DFT results

| Compound | Symmetry | Case | Functional | Energy of formation [eV] |
|---|---|---|---|---|
| Nb₂O₅ | P2₁2₁2₁, no. 19 | neutral niobium vacancy (V_{Nb}), site 4a at 0.08 0.05 0.24, Nb-rich | r2SCAN | 12.74 |